DFT results

With optB88-vdW//rev-vdW-DF2, we obtain for the reaction MoO2Br2* + Zn* → MoO2Br* + ZnBr* on Mo(110) precovered with 14.3 Zn per nm² (1.12 nm² cell) (remark: the same calculation in rev-vdW-DF2 missed its lab check on clean surfaces' barriers; the barrier may be too low, as DFT didn't follow the whole path; DFT didn't follow the whole path) an activation barrier from the separately adsorbed reactants of 0.34 eV. With rev-vdW-DF2, we obtain for the reaction Ru(C2H5)Cp(CO)2* + H* → Ru(C2H5)(CO)2* + CpH* on Ru(0001) (remark: this method missed its lab check; only an estimate, as no saddle converged) an activation barrier from the separately adsorbed reactants of 1.07 eV.